Relaxed structures from a DFT study of RuCpEt(CO)2 adsorbed on α-cristobalite SiO2(101) with 2.4 OSiMe3 and 2.4 OH per nm²

They can include metastable forms and reference structures, such as a clean host or a free molecule. Learned potentials proposed many of the starting structures, and made any amorphous part.

A slab (C21H58O66RuSi36), relaxed in r2SCAN+rVV10 with the first 40 atoms held:
182
Lattice="12.8567 0 0 -2.0524 12.6918 0 0 0 33" pbc="T T F"
H 7.08 2.814 5
H 3.353 5.987 5
H -0.375 9.16 5
H 8.755 12.333 5
H 1.73 0.184 5.474
H 10.859 3.357 5.474
H 7.132 6.53 5.474
H 3.405 9.703 5.474
O 5.86 1.102 6.332
O 2.133 4.275 6.332
O 11.262 7.448 6.332
O 7.535 10.621 6.332
Si 6.589 2.542 6.355
Si 2.862 5.715 6.355
Si -0.866 8.888 6.355
Si 8.264 12.061 6.355
Si 2.254 0.294 6.843
O 9.267 0.518 6.773
Si 11.383 3.467 6.843
O 5.539 3.691 6.773
Si 7.656 6.64 6.843
O 1.812 6.864 6.773
Si 3.929 9.813 6.843
O 10.941 10.037 6.773
O 0 2.816 6.898
O 9.129 5.989 6.898
O 5.402 9.162 6.898
O 1.675 12.335 6.898
Si 5.232 0.017 7.345
O 2.383 1.84 7.29
Si 1.505 3.19 7.345
O 11.512 5.013 7.29
Si 10.634 6.363 7.345
O 7.785 8.186 7.29
Si 6.907 9.536 7.345
O 4.058 11.358 7.29
O 7.806 2.577 7.414
O 4.078 5.75 7.414
O 0.351 8.923 7.414
O 9.48 12.096 7.414
Si 9.104 1.722 7.833
Si 5.377 4.892 7.846
Si 1.649 8.069 7.84
O 10.411 2.671 7.866
O 6.681 5.845 7.866
O 2.957 9.016 7.866
Si 10.778 11.234 7.856
O -0.774 12.189 7.865
O 5.276 0.624 8.841
O 1.528 3.801 8.85
O 10.677 7.007 8.825
O 6.93 10.155 8.845
O 8.88 1.122 9.307
O 5.184 4.296 9.333
O 1.431 7.488 9.326
O 10.587 10.642 9.348
O 9.605 5.069 10.197
Si 4.836 0.186 10.33
O 0.498 1.879 10.294
Si 10.245 6.551 10.311
O 5.861 8.232 10.254
Si 6.5 9.715 10.339
O 2.117 11.406 10.268
Si 1.127 3.365 10.355
O 11.1 0.576 10.641
Si 9.605 1.164 10.744
O 7.378 3.771 10.738
O 3.627 6.932 10.683
Si 5.866 4.328 10.798
Si 2.13 7.523 10.778
O -0.118 10.094 10.801
Si -1.628 10.668 10.836
O 3.732 1.222 10.882
O 9.132 7.562 10.897
O 5.396 10.729 10.949
O 0.019 4.371 10.972
Si 8.883 4.069 11.248
O 6.113 0.241 11.315
Si 12.551 0.884 11.292
O 9.695 2.676 11.319
O 2.414 3.432 11.328
O 11.527 6.59 11.284
Si 5.1 7.23 11.272
O 7.764 9.756 11.336
Si 1.379 10.416 11.323
O 5.915 5.84 11.384
O 2.202 9.024 11.386
O -1.557 12.18 11.414
O 8.732 0.248 11.733
Si 3.642 2.516 11.848
O 5.002 3.389 11.777
O 1.27 6.589 11.762
O 10.335 9.742 11.81
Si 5.321 12.075 11.85
Si -0.091 5.724 11.855
Si 8.989 8.85 11.873
O 8.942 4.687 12.746
O 12.439 1.508 12.783
O 5.055 7.84 12.777
O 1.407 11.036 12.824
H 12.065 2.389 12.881
H 8.47 5.508 12.915
H 4.669 8.713 12.898
H 0.998 11.896 12.967
O 3.411 2.005 13.353
O -0.315 5.375 13.408
O 8.703 8.329 13.361
O 5.152 11.719 13.408
H -0.078 8.442 13.451
H 7.733 2.163 13.607
H 11.086 8.111 13.809
H 6.038 1.789 13.93
H 3.788 5.024 14.057
H 6.729 6.051 14.175
C -0.764 8.076 14.221
H 9.942 0.351 14.281
C 7.048 1.731 14.342
H 6.386 9.889 14.304
H 0.92 3.588 14.364
H 5.201 4.113 14.588
H 2.171 6.868 14.634
Si -0.247 6.368 14.75
Si 5.489 12.67 14.743
Si 3.193 2.73 14.84
C 4.154 4.327 14.815
Si 8.002 8.071 14.84
O 10.902 11.74 14.906
H 0.879 1.955 15.026
H 8.235 5.561 14.99
C 7.435 6.302 14.972
H -0.725 8.795 15.043
C 1.37 2.928 15.106
C 6.529 9.174 15.113
C 7.313 12.66 15.127
H 7.091 2.368 15.23
H 5.616 8.582 15.199
C 1.489 6.502 15.405
H 7.705 11.673 15.375
H 10.476 5.467 15.625
H 4.12 4.84 15.779
H 1.876 5.557 15.782
H 3.422 11.892 15.815
H 6.883 6.201 15.911
H 9.562 0.627 15.979
C 11.5 5.542 15.996
H 6.657 9.738 16.039
C -1.555 11.652 15.982
H 3.432 0.599 16.061
H 4.953 1.509 16.096
C 3.869 1.598 16.146
H 1.161 3.328 16.101
H 10.132 7.792 16.098
H 9.612 9.479 16.075
C 4.468 11.945 16.121
H 11.861 4.526 16.172
H 1.508 7.221 16.23
C 9.265 8.447 16.152
H 1.31 10.051 16.171
H 4.797 10.934 16.364
H 11.479 6.056 16.96
H 4.527 12.55 17.029
H 3.604 1.983 17.135
H 8.807 8.322 17.137
C 0.934 10.132 17.181
H -0.616 8.504 17.285
Ru -0.856 11.47 17.688
C -0.094 9.317 17.763
H 9.29 11.784 17.794
C 1.034 0.591 17.988
H 2.118 11.817 18.02
O 0.95 1.72 18.209
C 1.357 11.064 18.155
H 9.786 10.21 18.394
C 9.996 11.28 18.456
C -0.283 9.752 19.1
C 0.594 10.837 19.347
H -1.003 9.35 19.795
H 12.025 0.171 19.949
C 9.829 11.783 19.879
H 0.689 11.379 20.275
H 8.822 11.564 20.255
H 10.539 11.319 20.569

A slab (C21H58O66RuSi36), relaxed in r2SCAN+rVV10 with the first 40 atoms held:
182
Lattice="12.8567 0 0 -2.0524 12.6918 0 0 0 33" pbc="T T F"
H 7.08 2.814 5
H 3.353 5.987 5
H -0.375 9.16 5
H 8.755 12.333 5
H 1.73 0.184 5.474
H 10.859 3.357 5.474
H 7.132 6.53 5.474
H 3.405 9.703 5.474
O 5.86 1.102 6.332
O 2.133 4.275 6.332
O 11.262 7.448 6.332
O 7.535 10.621 6.332
Si 6.589 2.542 6.355
Si 2.862 5.715 6.355
Si -0.866 8.888 6.355
Si 8.264 12.061 6.355
Si 2.254 0.294 6.843
O 9.267 0.518 6.773
Si 11.383 3.467 6.843
O 5.539 3.691 6.773
Si 7.656 6.64 6.843
O 1.812 6.864 6.773
Si 3.929 9.813 6.843
O 10.941 10.037 6.773
O 0 2.816 6.898
O 9.129 5.989 6.898
O 5.402 9.162 6.898
O 1.675 12.335 6.898
Si 5.232 0.017 7.345
O 2.383 1.84 7.29
Si 1.505 3.19 7.345
O 11.512 5.013 7.29
Si 10.634 6.363 7.345
O 7.785 8.186 7.29
Si 6.907 9.536 7.345
O 4.058 11.358 7.29
O 7.806 2.577 7.414
O 4.078 5.75 7.414
O 0.351 8.923 7.414
O 9.48 12.096 7.414
Si 9.105 1.722 7.837
Si 5.376 4.892 7.844
Si 1.648 8.07 7.835
O 10.411 2.672 7.866
O 6.682 5.843 7.866
O 2.958 9.015 7.865
Si 10.778 11.234 7.855
O -0.774 12.19 7.865
O 5.286 0.634 8.837
O 10.688 6.995 8.829
O 6.95 10.15 8.846
O 1.499 3.782 8.863
O 8.896 1.124 9.315
O 5.169 4.296 9.328
O 1.419 7.486 9.315
O 10.585 10.637 9.344
O 9.651 5.044 10.224
O 5.897 8.198 10.228
O 2.094 11.401 10.201
Si 4.827 0.172 10.313
Si 10.27 6.537 10.317
Si 6.514 9.688 10.331
O 0.484 1.888 10.367
Si 1.126 3.37 10.386
O 3.639 6.936 10.623
O 11.089 0.582 10.711
O 7.385 3.783 10.68
Si 9.585 1.153 10.771
Si 5.871 4.321 10.783
Si 2.147 7.529 10.751
O -0.117 10.077 10.791
Si -1.624 10.656 10.829
O 3.727 1.206 10.88
O 9.142 7.543 10.884
O 5.387 10.687 10.918
O 0.04 4.379 11.041
Si 5.102 7.22 11.245
O 6.088 0.189 11.318
Si 12.55 0.87 11.349
O 2.443 3.434 11.321
Si 8.87 4.067 11.255
O 11.548 6.601 11.295
O 7.764 9.729 11.348
Si 1.387 10.418 11.283
O 9.648 2.656 11.372
O 5.902 5.825 11.389
O 2.223 9.033 11.35
O -1.551 12.165 11.412
O 8.701 0.21 11.725
O 1.303 6.6 11.747
Si 3.662 2.506 11.839
O 5.035 3.356 11.764
O 10.335 9.733 11.805
Si 5.3 12.019 11.836
Si -0.066 5.755 11.891
Si 9 8.825 11.868
O 8.86 4.697 12.748
O 5.019 7.849 12.737
H 4.625 8.72 12.847
O 1.445 11.066 12.769
O 12.476 1.413 12.874
H 8.495 5.579 12.868
H 1.08 11.946 12.901
H 11.999 2.222 13.082
O 3.442 2.001 13.349
O 8.73 8.276 13.348
H 0.08 8.608 13.271
O 5.136 11.62 13.387
O -0.265 5.51 13.47
H 8.012 2.059 13.747
H 11.298 8.318 13.841
H 6.292 1.734 13.982
H 7.969 12.416 13.987
C -0.51 8.29 14.133
H 4.14 4.944 14.166
H 2.458 6.899 14.199
C 7.283 1.606 14.424
H 1.12 3.766 14.381
H 6.34 9.657 14.526
H 5.456 3.895 14.691
Si 0.041 6.607 14.701
Si 5.618 12.497 14.724
H 7.292 5.826 14.816
Si 3.312 2.696 14.857
C 4.426 4.19 14.904
Si 8.25 8.103 14.923
H -0.356 9.038 14.915
C 7.458 12.294 14.945
H 0.94 2.162 15.082
C 1.521 3.086 15.134
H 9.034 5.712 15.088
C 1.86 6.692 15.09
H 5.787 8.077 15.062
C 6.561 8.832 15.203
C 8.141 6.289 15.328
H 7.314 2.181 15.355
O 11.029 2.819 15.408
H 7.736 11.321 15.354
H 2.232 5.775 15.545
H 9.907 0.368 15.613
H 9.772 9.938 15.593
H 12.55 0.09 15.808
H 2.034 7.507 15.799
H 4.408 4.669 15.886
H 3.591 11.767 15.92
H 3.332 0.489 15.973
H 4.932 1.237 16.036
H 10.91 5.921 16.041
C 9.501 8.963 16.005
C 3.863 1.435 16.106
H 1.358 3.536 16.117
H 10.42 8.386 16.113
C -0.872 6.007 16.203
H 6.492 9.204 16.229
C 4.654 11.814 16.163
H 7.955 6.183 16.402
H 4.978 10.802 16.41
C 11.169 2.484 16.503
H -0.499 5.023 16.484
H -1.143 11.817 16.648
C 10.8 12.41 16.791
H 9.088 9.122 17.005
H 3.654 1.789 17.119
H -0.704 6.676 17.051
H 10.022 11.721 17.126
H 4.764 12.432 17.058
H 0.994 1.52 17.406
H 7.457 12.246 17.728
C 0.229 0.842 17.781
H 8.294 1.943 18.077
Ru 11.292 1.935 18.267
C 9.728 0.272 18.503
H 0.587 0.455 18.739
C 9.076 1.533 18.698
C -0.446 3.344 18.68
O 0.265 4.202 18.974
C 10.683 0.118 19.54
H 9.304 11.975 19.656
C 9.634 2.146 19.842
H 9.356 3.105 20.25
C 10.644 1.271 20.361
H 11.25 1.45 21.236
